Task: estimate the CCSD(T)//ωB97X-D3(BJ) result for the gas-phase dissociative ionization e⁻ + SbH2(NiPr2) → SbH(NiPr2)⁺ + H + 2 e⁻ (remark: not checked against measurements).
Answer: thermochemical threshold energy at 0 K 8.98 eV

Task: estimate the r²SCAN-D4//ωB97X-D3(BJ) result for the gas-phase dissociative ionization e⁻ + YEt2(OH) → YEt(OH) + C2H5⁺ + 2 e⁻ (remark: not checked against measurements).
Answer: thermochemical threshold energy at 0 K 10.78 eV

Q: What does PBE0-D3(BJ)//ωB97X-D3(BJ) give for the gas-phase dissociative ionization e⁻ + Se(NHMe)(NEtMe) → Se(NEtMe) + NHMe⁺ (rearranged) + 2 e⁻ (remark: not checked against measurements)?
A: The thermochemical threshold energy at 0 K is 8.01 eV.

Q: What does CCSD(T)//ωB97X-D3(BJ) give for the gas-phase dissociative electron attachment e⁻ + TeCl(NEt2) → TeCl⁻ + NEt2 (remark: not checked against measurements)?
A: The thermochemical threshold energy at 0 K is -0.30 eV.

Task: estimate the ωB97M-V//ωB97X-D3(BJ) result for the gas-phase ion-pair formation e⁻ + LaPhCl2 → LaPhCl⁺ + Cl⁻ + e⁻ (remark: not checked against measurements).
Answer: thermochemical threshold energy at 0 K 7.05 eV

Task: estimate the B2GP-PLYP-D3(BJ)//ωB97X-D3(BJ) result for the gas-phase dissociative ionization e⁻ + Sn(NMe2)4 → Sn(NMe2)3 + NMe2⁺ (rearranged) + 2 e⁻ (remark: not checked against measurements).
Answer: thermochemical threshold energy at 0 K 8.13 eV

Q: What does PBE0-D3(BJ)//ωB97X-D3(BJ) give for the gas-phase dissociative ionization e⁻ + AlH(NMe2) → AlH + NMe2⁺ (rearranged) + 2 e⁻ (remark: not checked against measurements)?
A: The thermochemical threshold energy at 0 K is 8.40 eV.

Task: estimate the CCSD(T)//ωB97X-D3(BJ) result for the gas-phase dissociative ionization e⁻ + AlMe(NiPr2) → AlMe + NiPr2⁺ (rearranged) + 2 e⁻ (remark: not checked against measurements).
Answer: thermochemical threshold energy at 0 K 6.99 eV